Computed values

DFT (PBEsol) gives a hexagonal Ru3Sc3BP2(10-10) slab in P-62m, No. 189 (16.9 Å thick film) an E_vac − E_F of 3.7 eV. DFT (PBEsol) gives tetragonal Cu4Ce4O4Te3S in I4mm, No. 107 a computed energy band gap of 0.0 eV. MS1 gives a monoclinic TiHf2N2(0 0 1) slab in C2/m, No. 12 (22.5 Å thick film) an electronic density of states near the Fermi level (within about 0.2 eV) of 0.451 states/eV per atom. vdW-DF gives monoclinic Ga2Cu2SeTe3 in C2, No. 5 a computed largest gap near E_F of 0.466 eV and a computed occupied-unoccupied gap of 0.466 eV. r²SCAN+SOC gives the (001) surface of Ag2Zn3Ga2 in C2/m (6.5 Å film) an E_vac − E_F of 4.6 eV. DFT (PBEsol) predicts that trigonal InZn6SrBa in P3m1, No. 156 has an atomic volume of 21 Å3/atom. r²SCAN+SOC gives triclinic Zn2Ag10Ba in P-1, No. 2 an electronic density of states near the Fermi level (within about 0.4 eV) of 0.316 states/eV per atom. r2SCAN meta-GGA gives the (100) surface of Ta3NbV in C2/m (6.6 Å film) an E_surf of 2.8 J m-2. HSE06 hybrid DFT predicts that a rhombohedral Ni4MgP2(11-20) slab in R-3m, No. 166 (5.6 Å thick film) has an electronic density of states near the Fermi level (within about 0.2 eV) of 0.345 states/eV per atom. HSE06 hybrid DFT gives triclinic In2KCsO2 in P1, No. 1 a computed energy band gap of 1.3 eV. DFT (PBEsol) gives a (0001) surface slab of Au4Nb (parent-cubic {111} orientation, with a thickness of about 12 Å) an E_vac − E_F of 5.1 eV. DFT (PBEsol) predicts that Au3Al3SeS5 in Cm has an arithmetic mean of the Voigt and Reuss shear moduli of 28.52 GPa, a polycrystalline Young's modulus (Hill) of 76.72 GPa, a maximum zone-centre vibrational frequency of the computational cell of 464.8 1/cm, an enthalpy of mixing ΔH_mix from the R-3m end members AuAlS2 and AuAlSe2 of 7.524 meV per atom, a Poisson's ratio ν_H in the Hill approximation of 0.345 and a v_L (polycrystal) of 4.329 km s⁻¹.